Calculations on Co2GaTaS6 (P21/m) with r²SCAN+rVV10 yield a formation energy of -0.76 eV per atom.